Simulation summary

Within r2SCAN+rVV10, the reaction O-AlEt2* + OH → O-AlEt(OH)* + Et (ligand's substitution by a radical; following O-H* + AlEt3 → O-AlEt2* + C2H6; the grafted Al is bonded to one O and one OH of the surface) on low-cristobalite SiO2(101) with 4.9 single silanol groups per square nanometre (1.63 nm² slab cell) (remark: the surface has already gained unpaired spins) is found to have a zero-point correction to the activation barrier (from the adsorbed state) of -0.03 eV and a zero-point correction to the adsorption energy before reaction of 0.08 eV.
Gallium at the carbon position in trigonal Ta2C [P-3m1] was studied in PBEsol on r2SCAN geometries (remark: not checked against measurements), where its solution energy (against bulk Ga and diamond) equals 5.58 eV.
the gas-phase reaction MoCl5(NH3) → MoCl5 + NH3 was studied in ωB97M-V//PBE0-D3(BJ) (remark: this method missed its lab check), where its Gibbs energy of reaction at 500 K and 1 bar equals 32 kJ/mol and its Gibbs energy of reaction at 700 K and 1 bar equals 3 kJ/mol.
Within HSE06 on r2SCAN geometries, an O atom (bonded to 2 Ga and 2 Zn; 3.13 Å from the defect) at interstitial H (charge -1; as a hydroxyl; nearest metals Zn at 2.3 Å, Zn at 2.4 Å, Zn at 2.6 Å, Ga at 2.8 Å and Ga at 3.5 Å) in amorphous InGaZnO_x (In/Ga/Zn molar ratio 1/2/1) (remark: such values missed their lab check; a learned potential made the glass; metals trap two of the electrons, and in HSE06 such forms are almost never as stable as charge +1; includes a lasting rearrangement of the glass) is found to have a quadrupole coupling C_Q of ¹⁷O of -3.88 MHz.
Within harmonic transition-state theory on rev-vdW-DF2, the step ZrF4* + AlCl3* → AlCl3F* + ZrF3* on ZrAl3(110) (D0_23 structure, Al-terminated) (remark: this method missed its lab check on barriers) is found to have a log10 of the forward rate constant in s⁻¹ (200 °C, per site at unit coverages) of 0.2, a log10 of the forward rate constant in s⁻¹ (300 °C, per site at unit coverages) of 2.4, a log10 of the forward rate constant in s⁻¹ (400 °C, per site at unit coverages) of 4.1 and a log10 of the backward rate constant in s⁻¹ (300 °C, per site at unit coverages) of 10.2.
Within r2SCAN+rVV10//rev-vdW-DF2, SiH3CH3* → CH3* + SiH3* on tetragonal MoSi2(112) (Si-terminated) with 1.8 C6H6/nm² preadsorbed (simulation cell of 1.65 nm² in the surface plane) (remark: the same calculation in rev-vdW-DF2 missed its lab check on clean surfaces' barriers; the clean surface was searched harder than the layer; the clean surface's cell may differ in width) is found to have an energy of the transition state less that on the clean surface, both relative to the gas of 0.32 eV.
Within r2SCAN ΔSCF, a Ga atom (with a share of the trapped electrons; neighbours O at 1.82, 1.87 and 1.99 Å; nearest metal In at 2.71 Å; 1.54 Å from the defect) at an O vacancy (charge 0; the missing O was bonded to 2 In and 1 Ga; nearest metals Ga at 1.5 Å, In at 1.7 Å, In at 2.5 Å, Ga at 2.8 Å and Zn at 3.1 Å) in amorphous InGaZnO_x (In/Ga/Zn molar ratio 2/3/1) (remark: not checked against measurements; a learned potential made the glass) is found to have a core-level Ga 2p binding-energy shift (relative to its element's mean in the defect-free film) of -0.15 eV.
Within LAK on r2SCAN geometries, a Ga atom (bonded to 4 O at 1.76 to 1.91 Å) in amorphous Ga2O3 (defect-free, quenched sample 5) (remark: such values missed their lab check; a learned potential made the glass) is found to have a quadrupole coupling C_Q of ⁷¹Ga of -24.6 MHz.
An O atom (bonded to 3 Hf at 2.05 to 2.30 Å; 2.6 Å from the defect's centre; 1.7 Å into the amorphous HfO2 from the interface) at an O vacancy (charge +2; 1.1 Å into the amorphous HfO2 from the interface) in a stack of amorphous InGa3Zn2O8 capped with amorphous HfO2 was studied in DFT-HSE06 (remark: one small model of the interface; includes a wider rearrangement of the stack), where its intrinsic-atomic-orbital (IAO) charge of O (ground state) equals -0.82 e.
grain-boundary diffusion of Mn along the Σ11 (332)[1-10] symmetric tilt boundary of fcc Cu was studied in RPBE (remark: the same calculation in r2SCAN missed its lab check), where its energy of the substitutional Mn above the most stable state of Mn there equals 0.00 eV, its energy of the pair of substitutional Mn and a vacancy on Cu sites above the most stable state of Mn there equals 0.28 eV and its energy of the Mn interstitial or interstitialcy above the most stable state of Mn there equals 0.66 eV.
Within DFT-r2SCAN, MgZnO2 (Pmc2₁) containing 6.6×10²⁰ cm⁻³ In dopants on Mg sites (In occupancy of 3.12% of the Mg sites) (non-SOC calculation, ordered alloy host at its undoped r2SCAN lattice constants, periodic neutral impurity array) (remark: not checked against measurements) is found to have a shift on doping of the lowest level into which the valence band edge splits of -0.044 eV, a spectral weight of the lowest level into which the valence band edge splits of 20 %, a shift on doping of the second-lowest level into which the valence band edge splits of -0.002 eV and a spectral weight of the second-lowest level into which the valence band edge splits of 75 %.
Within r2SCAN on HSE06 geometries, a pair made of indium at the gallium position and boron at the gallium position in wurtzite GaN [P6_3mc] (charge +1, spin 1/2, about C1 symmetry, nucleus: Ga with 4 N at 1.93 to 1.95 Å, 1.93 Å from the atom with the most spin, the lower in isotropic coupling's size of 2 such) (remark: the isotropic part lacks core polarization; in a test radical the isotropic part was over 25% off the all-electron value) is found to have an isotropic ⁶⁹Ga hyperfine coupling a of -101 MHz and an axial ⁶⁹Ga hyperfine coupling b (A∥ = a + 2b) of -0.45 MHz.
W growth on W(110) by thermal ALD, half-cycle A: WCl6, half-cycle B: CH3OH (doses: 10 Pa for 2 s then 100 Pa for 10 s, with 5 s purges) was studied in a mean-field microkinetic model on r2SCAN+rVV10//rev-vdW-DF2 (worse than guessing on published processes) (remark: this model missed its lab check; saturation is unsure, as dense layers rebuild the surface; no growth of W, with solid WCl2 favoured; that may be false, as this functional puts deposition too far uphill), where its net W growth per cycle (300 °C) equals 0.00 atoms/nm².
Within r2SCAN on HSE06 geometries, W on C's site in C [Fd-3m] (charge -1, spin 1/2, about D2d symmetry, nucleus: C with 4 C at 1.50 to 1.56 Å, 2.6 Å from the atom with the most spin, mean of 8 alike) is found to have a net spin on the atom (in its Voronoi cell) of 0.010 electrons.
Within PBEsol on HSE06 geometries, Hf on La's site next to a vacancy of O in hexagonal La2O3 [P-3m1] (charge -2, spin 3/2, on the O site with 4 La at a mean 2.39 Å, about C3v symmetry, nucleus: O with 4 La at 2.35 to 2.42 Å, 2.39 Å from the atom with the most spin, mean of 6 alike) (remark: the ground state is unsure) is found to have an isotropic ¹⁷O hyperfine coupling a of -0.12 MHz, an axial ¹⁷O hyperfine coupling b (A∥ = a + 2b) of -0.59 MHz, a quadrupole coupling eQVzz/h of ¹⁷O of 0.60 MHz and a net spin on the atom (in its Voronoi cell) of 0.048 electrons.
Within HSE06 on r2SCAN geometries, an O atom (bonded to 2 In, 1 Ga and 1 Zn; to 2 In and 2 Ga without the defect; 2.80 Å from the defect) at an O vacancy with one H 2.3 Å away (charge -1; as H on metal; the missing O was bonded to 1 In and 2 Ga; the metals nearest to the vacant site are Ga at 1.5 Å, Zn at 1.6 Å, Zn at 2.3 Å, Ga at 2.5 Å and Ga at 3.0 Å) in amorphous InGaZnO4 (remark: such values missed their lab check; a learned potential made the glass; metals trap two of the electrons, and in HSE06 such forms are almost never as stable as charge +1) is found to have a quadrupole coupling C_Q of ¹⁷O of 3.88 MHz.
the formation of Al(CH3)Cl* and CH3* from Al(CH3)2Cl* on the Al/Sc-terminated (111) facet of Al3Sc already carrying 10.3 Sc adatoms per nm² (simulation cell of 1.16 nm² in the surface plane) was studied in r2SCAN+rVV10//rev-vdW-DF2 (remark: the same calculation in rev-vdW-DF2 missed its lab check on clean surfaces' barriers; the barrier may be too high, as the path starts above the reactants' lowest state; may include the slab's own magnetism; the clean surface's value is doubtful), where its energy of the transition state less that on the clean surface, both relative to the gas equals -1.38 eV.
Calcium diffusion by exchange with a vacancy in hexagonal TaSi2 [P6_222] (replacing silicon, with a silicon-site vacancy as its partner) was studied in PBEsol on r2SCAN geometries (remark: not checked against measurements), where its solute-vacancy binding energy (positive if they attract) equals 1.44 eV.
Within rev-vdW-DF2, the reaction MoO2(acac)2* → MoO2(CH3C(O)CHC(CH2)O)(acac)* + H* on Mo(321) (acac: acetylacetonate) (remark: this method puts whole depositions too far uphill) is found to have a reaction energy (each species adsorbed separately) of -1.48 eV.
vacancy-compensated Y-doped HfO2 in the antipolar Pbca structure, 6.25% Y on cation sites, 1.56% V_O on O sites (in-plane cell vectors of the polar phase's (001) plane scaled by +3% biaxial strain, own orientation of lowest energy, one special quasi-random Hf30Y2O63 cell) was studied in r2SCAN+rVV10 (remark: not checked against measurements), where its energy relative to the polar Pca21 film equals -28.8 meV per formula unit.
Within PBEsol on r2SCAN geometries, calcium diffusion by exchange with a vacancy in cubic NiAl [Pm-3m] (replacing aluminum, with an aluminum-site vacancy as its partner) (remark: not checked against measurements; in the lowest pair an atom of Ni has filled the Al vacancy and left its own site empty) is found to have a solute-vacancy binding energy (positive if they attract) of 0.65 eV.
Hf-O bond breaking by HF(aq) plus H3O⁺(aq) in HfO2 modeled as a HfF3-OHf(OH)3 cluster (3 additional explicit water molecules, 1 M preassociated etchant, incoming ligand binds to the metal first) was studied in ωB97M-V/SMD//B3LYP-D4 (remark: this method missed its lab check; the metal has fewer neighbors than in many solids, so may react far more easily than its film; the metal may hold too few waters; ωB97M-V's barriers on metals are below measured ones; forms with a further bridge, which can be much lower, were left out), where its Gibbs energy barrier at 25 °C (largest rise from the reactants or any minimum reached first) equals 44.3 kJ/mol and its log10 of the Eyring rate per bond in s⁻¹ (25 °C, 1 mol/L of preassociated etchant) equals 5.0.
Na on In's site in bixbyite In2O3 [Ia-3] (C2-symmetric In site, charge -2, no free-carrier scattering, 1e20 defects/cm³) was studied in r2SCAN + T-matrix and Boltzmann transport (remark: this method missed its lab check on dopants that give free carriers; the defect's scattering is probably a little low; the change in the bonds probably reaches beyond the atoms calculated), where its reduction of the lattice thermal conductivity at 300 K equals 9.1 % and its added thermal resistivity at 300 K equals 7.4 m K/kW.
B on Mg's site next to a vacancy of O in MgO [Fm-3m] (charge +2, Cs symmetry, local vibrational mode: the 4th highest of 4) was studied in DFT-r2SCAN (remark: its lab check passed, but had no case like this), where its isotope shift of the harmonic wavenumber (¹⁰B in place of ¹¹B at the defect's B) equals 21.1 cm-1.
a N3≡Ga• dangling bond near the SiO2/GaN polar-face interfaces (0.7 Å into the GaN from interface 1, the Ga face, (0001), of GaN against SiO2, total charge 0, reaction: among the atoms of Ga• + H2S, a step that breaks Ga-O, Ga-O and S-H and forms Ga-H and Ga-S) was studied in DFT-HSE06 (remark: one path at one site in one model; not checked against measurements), where its energy of the initial state relative to the neutral dangling bond alone and H2S in the gas equals 0.98 eV and its energy of the final state relative to the neutral dangling bond alone and H2S in the gas equals -0.16 eV.
Within ωB97M-V/SMD//B3LYP-D4, the aqueous cleavage of the Ge-Si bond of Ge(OH)-Si at a corner of a ten-atom cage cut from silicon and capped with H, as on a (111) face, with Si elsewhere (a cluster model of SiGe) by HF (direct mechanism with no adduct intermediate, 3 additional explicit waters, etchant concentration 1 mol/L) (remark: this method missed its lab check; ωB97M-V's barriers for Ge and SiGe are far above those from measured etch rates) is found to have a Gibbs energy barrier at 25 °C (largest rise from the reactants or any minimum reached first) of 152.4 kJ/mol, a log10 of the Eyring rate per bond in s⁻¹ (25 °C, 1 mol/L of etchant) of -13.9 and a log10 of the second-order Eyring rate constant per bond in L mol⁻¹ s⁻¹ (25 °C, dilute limit) of -13.9.
the gas-phase dissociative electron attachment e⁻ + SbMe2(OSiMe3) → SbMe2 + OSiMe3⁻ was studied in B2GP-PLYP-D3(BJ)//ωB97X-D3(BJ) (remark: not checked against measurements), where its thermochemical threshold energy at 0 K equals 0.85 eV.
Within r2SCAN with semicore states, an In atom (bonded to 5 O at 2.05 to 2.29 Å) in amorphous InGaZnO_x (In/Ga/Zn molar ratio 5/1/3) (defect-free quenched configuration #6) (remark: such values missed their lab check, which had only other elements; a learned potential made the glass) is found to have a quadrupole coupling C_Q of ¹¹⁵In of 381 MHz.
Within ωB97M-V/SMD//B3LYP-D4, the SiF2-Si + ClO⁻ reaction (aqueous Si-Si oxidation, Si(100) modeled as an edge of the H-terminated Si10 cage) (+3 explicit H2O, 1 M etchant, 1-step oxidation) (remark: this method missed its lab check; in ωB97M-V/SMD it lies below a neighboring minimum, so is no barrier from that side) is found to have a Gibbs energy of the transition state relative to the separated reactants (2 Si-O bonds form, Si-Si breaks and O-Cl breaks, 25 °C) of 32.1 kJ/mol.
Within r2SCAN+rVV10, one triplet O2 molecule in amorphous Al2O3 (at one cell's bottleneck, centred 1.63 Å from the nearest atom of the undisturbed glass, closest contact O to Al 2.02 Å, at the transition state) (remark: a learned potential made the glass; bonds of the glass change; the search can miss sites where the gas takes an electron or reacts; for the intact gas, which may also react with the glass; what the saddle joins is unconfirmed; the gas is partly an ion, which semilocal DFT favours; some of the gas's spin passes to the glass; the barrier is only a lower bound for its path; a lower path may be missing; the top is approximate, as no saddle converged) is found to have a harmonic wavenumber of the guest with the glass held still (highest mode) of 1330 cm-1, a harmonic wavenumber of the guest with the glass held still (2nd highest mode) of 450 cm-1, a harmonic wavenumber of the guest with the glass held still (3rd highest mode) of 370 cm-1, a harmonic wavenumber of the guest with the glass held still (4th highest mode) of 320 cm-1 and a harmonic wavenumber of the guest with the glass held still (5th highest mode) of 230 cm-1.
the reaction CO* → C* + O* on Si/Ti-terminated Ti5Si3(0001) was studied in harmonic transition-state theory on r2SCAN+rVV10//rev-vdW-DF2 (remark: the same calculation in rev-vdW-DF2 missed its lab check on barriers; run without spin, with rev-vdW-DF2's change with spin added; the program warned about an electronic state; an adsorbed atom has sunk below the surface), where its log10 of the backward rate constant in s⁻¹ (300 °C, per site at unit coverages) equals -40.8.
An unsupported (010) film with a thickness of 0.39 nm, made of orthorhombic Cu3Al [Pmmn] (3 atomic planes, both surfaces terminated by mixed Al-Cu layers, b longer than a, at 300 K, conduction along [001]) was studied in RPBE on rescaled r2SCAN geometries (remark: not checked against measurements), where its ballistic conductance per width equals 4.30 G₀/nm, its ballistic conductance per cross-sectional area equals 0.844 ×10¹⁵ S/m², its ratio to the bulk's ballistic conductance per area equals 0.902 and its ratio to the bulk's conductivity (at the same constant relaxation time) equals 0.713.